{"formula": "ordered Zr2Se0.75S0.25", "sg": "Imm2, no. 44", "xc": "DFT (PBEsol)", "energy of mixing from Zr2S and Zr2Se in the P63/mmc structure [meV/atom]": 6.528}